scalar-relativistic r²SCAN run on H–Na pair (neutral atoms, isolated), putative electronic ground state finished: E(HOMO) at a distance of 0.6 Å = -4.58 eV, E(HOMO) at a distance of 0.7 Å = -4.54 eV, E(HOMO) at a distance of 0.8 Å = -4.49 eV, E(HOMO) at a distance of 0.9 Å = -4.47 eV, E(HOMO) at a distance of 1 Å = -4.46 eV, E(HOMO) at a distance of 1.1 Å = -4.46 eV
scalar-relativistic r²SCAN run on an isolated pair of neutral Rb and Sn atoms, lowest electronic state found finished: E(HOMO) at a distance of 2.2 Å = -2.66 eV, E(HOMO) at a distance of 2.4 Å = -3.00 eV, E(HOMO) at a distance of 2.6 Å = -3.16 eV, E(HOMO) at a distance of 2.8 Å = -3.29 eV
scalar-relativistic r²SCAN run on S–Sn pair (neutral atoms, isolated), putative electronic ground state finished: E(HOMO) at a distance of 0.6 Å = -2.94 eV, E(HOMO) at a distance of 0.7 Å = -3.33 eV, E(HOMO) at a distance of 0.8 Å = -3.27 eV, E(HOMO) at a distance of 0.9 Å = -3.51 eV, E(HOMO) at a distance of 1 Å = -3.76 eV, E(HOMO) at a distance of 1.1 Å = -4.01 eV
scalar-relativistic r²SCAN run on Ga–Pd pair (neutral atoms, isolated), putative electronic ground state finished: E(HOMO) at a distance of 1.3 Å = -3.84 eV, E(HOMO) at a distance of 1.4 Å = -3.91 eV, E(HOMO) at a distance of 1.5 Å = -3.99 eV, E(HOMO) at a distance of 1.6 Å = -4.06 eV, E(HOMO) at a distance of 1.8 Å = -4.15 eV, E(HOMO) at a distance of 2 Å = -4.22 eV
scalar-relativistic r²SCAN run on an isolated pair of neutral Mn and Nb atoms, lowest electronic state found finished: E(HOMO) at a distance of 1.2 Å = -3.80 eV, E(HOMO) at a distance of 1.3 Å = -3.87 eV, E(HOMO) at a distance of 1.4 Å = -3.97 eV, E(HOMO) at a distance of 1.5 Å = -4.09 eV, E(HOMO) at a distance of 1.6 Å = -4.27 eV, E(HOMO) at a distance of 1.8 Å = -4.13 eV
scalar-relativistic r²SCAN run on Be–K pair (neutral atoms, isolated), putative electronic ground state finished: E(HOMO) at a distance of 0.7 Å = -2.94 eV, E(HOMO) at a distance of 0.8 Å = -4.07 eV, E(HOMO) at a distance of 0.9 Å = -3.69 eV, E(HOMO) at a distance of 1 Å = -3.57 eV, E(HOMO) at a distance of 1.1 Å = -2.76 eV, E(HOMO) at a distance of 1.2 Å = -2.84 eV
scalar-relativistic r²SCAN run on O–Au pair (neutral atoms, isolated), putative electronic ground state finished: E(HOMO) at a distance of 1.1 Å = -4.51 eV, E(HOMO) at a distance of 1.2 Å = -4.84 eV, E(HOMO) at a distance of 1.3 Å = -5.22 eV, E(HOMO) at a distance of 1.4 Å = -5.57 eV, E(HOMO) at a distance of 1.5 Å = -5.84 eV, E(HOMO) at a distance of 1.6 Å = -6.05 eV
scalar-relativistic r²SCAN run on N–Au pair (neutral atoms, isolated), putative electronic ground state finished: E(HOMO) at a distance of 0.5 Å = -4.76 eV, E(HOMO) at a distance of 0.6 Å = -5.37 eV, E(HOMO) at a distance of 0.7 Å = -4.98 eV, E(HOMO) at a distance of 0.8 Å = -4.81 eV, E(HOMO) at a distance of 0.9 Å = -4.75 eV, E(HOMO) at a distance of 1 Å = -4.79 eV
scalar-relativistic r²SCAN run on an isolated pair of neutral Br and Xe atoms, lowest electronic state found finished: E(HOMO) at a distance of 1.3 Å = -2.26 eV, E(HOMO) at a distance of 1.4 Å = -2.21 eV, E(HOMO) at a distance of 1.5 Å = -2.17 eV, E(HOMO) at a distance of 1.6 Å = -2.12 eV, E(HOMO) at a distance of 1.8 Å = -2.21 eV, E(HOMO) at a distance of 2 Å = -3.17 eV
scalar-relativistic r²SCAN run on Ga–Rb pair (neutral atoms, isolated), putative electronic ground state finished: E(HOMO) at a distance of 0.25 Å = -3.77 eV, E(HOMO) at a distance of 0.3 Å = -3.44 eV, E(HOMO) at a distance of 0.35 Å = -4.23 eV, E(HOMO) at a distance of 0.4 Å = -6.09 eV, E(HOMO) at a distance of 0.45 Å = -3.97 eV, E(HOMO) at a distance of 0.5 Å = -3.09 eV
scalar-relativistic r²SCAN run on B–Cr pair (neutral atoms, isolated), putative electronic ground state finished: E(HOMO) at a distance of 0.8 Å = -3.33 eV, E(HOMO) at a distance of 0.9 Å = -4.03 eV, E(HOMO) at a distance of 1 Å = -3.84 eV, E(HOMO) at a distance of 1.1 Å = -3.81 eV, E(HOMO) at a distance of 1.2 Å = -3.76 eV, E(HOMO) at a distance of 1.3 Å = -3.71 eV
scalar-relativistic r²SCAN run on an isolated pair of neutral Ni and Tl atoms, lowest electronic state found finished: E(HOMO) at a distance of 0.35 Å = -3.63 eV, E(HOMO) at a distance of 0.4 Å = -3.56 eV, E(HOMO) at a distance of 0.45 Å = -3.65 eV, E(HOMO) at a distance of 0.5 Å = -3.36 eV, E(HOMO) at a distance of 0.6 Å = -3.55 eV, E(HOMO) at a distance of 0.7 Å = -4.34 eV
scalar-relativistic r²SCAN run on an isolated pair of neutral Be and Ar atoms, lowest electronic state found finished: E(HOMO) at a distance of 3.5 Å = -5.67 eV
scalar-relativistic r²SCAN run on isolated Nb⁰–Nb⁰ atom pair, putative electronic ground state finished: E(HOMO) at a distance of 0.7 Å = -3.72 eV, E(HOMO) at a distance of 0.8 Å = -3.96 eV, E(HOMO) at a distance of 0.9 Å = -4.61 eV, E(HOMO) at a distance of 1 Å = -6.12 eV, E(HOMO) at a distance of 1.1 Å = -5.63 eV, E(HOMO) at a distance of 1.2 Å = -4.70 eV
scalar-relativistic r²SCAN run on Zn–In pair (neutral atoms, isolated), putative electronic ground state finished: E(HOMO) at a distance of 2.2 Å = -3.79 eV, E(HOMO) at a distance of 2.4 Å = -3.61 eV, E(HOMO) at a distance of 2.6 Å = -3.47 eV
scalar-relativistic r²SCAN run on an isolated pair of neutral Hf and Ir atoms, lowest electronic state found finished: E(HOMO) at a distance of 0.45 Å = -3.47 eV, E(HOMO) at a distance of 0.5 Å = -3.58 eV, E(HOMO) at a distance of 0.6 Å = -3.10 eV, E(HOMO) at a distance of 0.7 Å = -3.21 eV, E(HOMO) at a distance of 0.8 Å = -3.49 eV, E(HOMO) at a distance of 0.9 Å = -3.49 eV
scalar-relativistic r²SCAN run on Be–Te pair (neutral atoms, isolated), putative electronic ground state finished: E(HOMO) at a distance of 0.4 Å = -5.23 eV, E(HOMO) at a distance of 0.45 Å = -5.52 eV, E(HOMO) at a distance of 0.5 Å = -7.76 eV, E(HOMO) at a distance of 0.6 Å = -8.01 eV, E(HOMO) at a distance of 0.7 Å = -7.76 eV, E(HOMO) at a distance of 0.8 Å = -7.16 eV
scalar-relativistic r²SCAN run on Ga–Te pair (neutral atoms, isolated), putative electronic ground state finished: E(HOMO) at a distance of 0.3 Å = -2.44 eV, E(HOMO) at a distance of 0.35 Å = -2.46 eV, E(HOMO) at a distance of 0.45 Å = -2.60 eV, E(HOMO) at a distance of 0.5 Å = -2.80 eV, E(HOMO) at a distance of 0.6 Å = -2.52 eV, E(HOMO) at a distance of 0.7 Å = -2.29 eV
scalar-relativistic r²SCAN run on P–Xe pair (neutral atoms, isolated), putative electronic ground state finished: E(HOMO) at a distance of 3.25 Å = -6.00 eV, E(HOMO) at a distance of 3.5 Å = -6.29 eV, E(HOMO) at a distance of 3.75 Å = -6.48 eV
scalar-relativistic r²SCAN run on Cr–Sr pair (neutral atoms, isolated), putative electronic ground state finished: E(HOMO) at a distance of 1.2 Å = -3.99 eV, E(HOMO) at a distance of 1.3 Å = -3.56 eV, E(HOMO) at a distance of 1.4 Å = -3.24 eV, E(HOMO) at a distance of 1.5 Å = -3.00 eV, E(HOMO) at a distance of 1.6 Å = -2.88 eV, E(HOMO) at a distance of 1.8 Å = -2.97 eV
scalar-relativistic r²SCAN run on He–Cs pair (neutral atoms, isolated), putative electronic ground state finished: E(HOMO) at a distance of 2.4 Å = -2.18 eV, E(HOMO) at a distance of 2.6 Å = -2.19 eV, E(HOMO) at a distance of 2.8 Å = -2.20 eV, E(HOMO) at a distance of 3 Å = -2.21 eV, E(HOMO) at a distance of 3.25 Å = -2.23 eV, E(HOMO) at a distance of 3.5 Å = -2.24 eV
scalar-relativistic r²SCAN run on Rb–Mo pair (neutral atoms, isolated), putative electronic ground state finished: E(HOMO) at a distance of 0.8 Å = -4.94 eV, E(HOMO) at a distance of 0.9 Å = -5.00 eV, E(HOMO) at a distance of 1 Å = -4.67 eV, E(HOMO) at a distance of 1.1 Å = -4.79 eV, E(HOMO) at a distance of 1.2 Å = -4.89 eV, E(HOMO) at a distance of 1.3 Å = -4.29 eV
scalar-relativistic r²SCAN run on Ga–Kr pair (neutral atoms, isolated), putative electronic ground state finished: E(HOMO) at a distance of 0.6 Å = -3.45 eV, E(HOMO) at a distance of 0.7 Å = -2.37 eV, E(HOMO) at a distance of 0.8 Å = -2.27 eV, E(HOMO) at a distance of 0.9 Å = -2.26 eV, E(HOMO) at a distance of 1 Å = -2.29 eV, E(HOMO) at a distance of 1.1 Å = -2.33 eV
scalar-relativistic r²SCAN run on Mg–Hg pair (neutral atoms, isolated), putative electronic ground state finished: E(HOMO) at a distance of 0.6 Å = -6.68 eV, E(HOMO) at a distance of 0.7 Å = -5.84 eV, E(HOMO) at a distance of 0.8 Å = -4.99 eV, E(HOMO) at a distance of 0.9 Å = -4.59 eV, E(HOMO) at a distance of 1 Å = -5.45 eV, E(HOMO) at a distance of 1.1 Å = -4.58 eV